At the r2SCAN level, BaBe2S3 (barium beryllium sulfide) (Cmcm) shows a formation energy from the elements of -1.61 eV per atom.
At the r2SCAN level, ThMgAlH (thorium magnesium aluminum hydride) (P-6m2) shows a formation energy from the elements of -0.26 eV per atom.
According to r2SCAN+D4, TeI (C2/m) has a formation energy from the elements of -0.06 eV per atom. When TeI (α, P-1) is measured, the formation enthalpy is -7.95 kJ/mol (298.15 K, vapour pressure).
According to r2SCAN+rVV10, In3SBr7 (P3m1) has a formation energy from the elements of -0.96 eV per atom.
According to r2SCAN, Li2GeN2 (I-42d) has a formation energy from the elements of -0.56 eV per atom.
According to r2SCAN+rVV10, NaBI4 (Cmcm) has a formation energy from the elements of -0.47 eV per atom.
According to r2SCAN, Li2Si2O5 (Pbcn) has a formation energy from the elements of -2.83 eV per atom. In the lab, Li2Si2O5 (phase not stated) shows a formation enthalpy of -586.8 kcal/mol (single crystal, 298 K).
According to r2SCAN, YSnP2 (yttrium tin phosphide) (R-3m) has a formation energy from the elements of -0.75 eV per atom.